Calculated properties

DD-RSH-CAM gives the point defect V_Se in ordered MgTe0.5Se0.5 (I-42d, #122) a (2+/0) defect level above the top of the valence band of 2.14 eV, a (2+/0) defect level below the bottom of the conduction band of 1.88 eV, a (0/−) defect level above the top of the valence band of 3.52 eV and a (0/−) defect level below the bottom of the conduction band of 0.50 eV. DD-RSH-CAM gives the point defect V_Se in ordered MoSe1.5S0.5 (P3m1, #156) (Wyckoff position 1a (0, 0, 0.62)) (remark: further charges may be stable) a (0/−) defect level above the top of the valence band of 1.00 eV and a (0/−) defect level below the bottom of the conduction band of 0.22 eV. hybrid DFT (HSE06) predicts that the point defect Mg_In in ordered In0.25Ga0.75As (P-43m, #215) has a (0/−) defect level above the top of the valence band of 0.03 eV and a (0/−) defect level below the bottom of the conduction band of 0.97 eV. hybrid DFT (HSE06) predicts that the point defect Tm_Na in Na3Tm2InSe6 (C2/m, #12) (on the 4g position, fractional coordinates 0, 0.33, 0) (remark: further charges may be stable; 4f levels left out) has a (2+/+) defect level above the top of the valence band of 2.04 eV, a (2+/+) defect level below the bottom of the conduction band of 0.17 eV, a (+/0) defect level above the top of the valence band of 2.16 eV and a (+/0) defect level below the bottom of the conduction band of 0.04 eV.